With r²SCAN+rVV10, we obtain for the (0 1 0) surface of Mn2TiSe4 in Cm (8.7 Å film) a density of states N(E) averaged over approximately E_F ± 0.2 eV of 0.204 states/eV per atom, a spin polarisation in the vicinity of the Fermi level of 99.70 % and a maximum local spin moment of 4.501 Bohr magnetons.

Calculations on the (1 0 0) surface of YCoSb2 in P4/nmm (8.5 Å film) with LDA yield a density of states N(E) averaged over approximately E_F ± 0.2 eV of 0.703 states/eV per atom, a spin polarisation in the vicinity of the Fermi level of -9.39 % and a maximum local spin moment of 0.568 Bohr magnetons.

Calculations on the (0 0 1) surface of Sc4BBi2 in I4/mmm (15.0 Å film) with r2SCAN yield a density of states N(E) averaged over approximately E_F ± 0.2 eV of 0.721 states/eV per atom.

Calculations on NbPd2 in I4/mmm with r²SCAN+D3(BJ) yield a density of states N(E) averaged over approximately E_F ± 0.2 eV of 0.617 states/eV per atom and a mean Fermi speed of 3.677 10⁵ m/s.

Calculations on ZrNiSi in I4/mmm with PBEsol yield a density of states N(E) averaged over approximately E_F ± 0.2 eV of 0.681 states/eV per atom, a G_VRH of 99.87 GPa, a Hill Young's modulus E_H of 250.5 GPa, a stiffness matrix element C11 of 267.9 GPa, a stiffness matrix element C12 of 115.6 GPa and a stiffness matrix element C13 of 109.9 GPa.

With r²SCAN+SOC, we obtain for the (1 0 0) surface of β-molybdenum monoboride (6.3 Å film) a density of states N(E) averaged over approximately E_F ± 0.2 eV of 0.582 states/eV per atom.

Calculations on a slab model of the (100) surface of Ca2Au2Zn (about 11 Å thick (on the ordered crystal's own axes), with Sr for the outermost Ca) with r2SCAN (remark: doubtful) yield a density of states N(E) averaged over approximately E_F ± 0.2 eV of 0.456 states/eV per atom.

Calculations on the (100) surface of MoIr2Co in I4/mmm (7.6 Å film) with vdW-DF-cx yield a density of states N(E) averaged over approximately E_F ± 0.2 eV of 1.320 states/eV per atom, a spin polarisation in the vicinity of the Fermi level of -13.19 % and a maximum local spin moment of 1.508 Bohr magnetons.

With PBEsol, we obtain for SrPtZn in P4/nmm a density of states N(E) averaged over approximately E_F ± 0.2 eV of 0.347 states/eV per atom, a G_VRH of 23.37 GPa, a Hill Young's modulus E_H of 62.29 GPa, a stiffness matrix element C11 of 92.46 GPa, a stiffness matrix element C12 of 35.80 GPa and a stiffness matrix element C13 of 55.50 GPa.

Calculations on the (1 1 0) surface of Mg3ZrAu2 in Pmc21 (4.0 Å film) with PBEsol (remark: doubtful) yield a density of states N(E) averaged over approximately E_F ± 0.2 eV of 0.835 states/eV per atom.

With PBEsol, we obtain for the (1 0 0) surface of CeCoGe in P4/nmm (4.1 Å film) (remark: doubtful) a density of states N(E) averaged over approximately E_F ± 0.2 eV of 1.907 states/eV per atom.

Calculations on TiMnRh2 in P4/mmm with PBEsol+SOC yield a density of states N(E) averaged over approximately E_F ± 0.2 eV of 0.372 states/eV per atom, a maximum local spin moment of 3.772 Bohr magnetons and a largest orbital moment magnitude on any atom of 0.015 Bohr magnetons.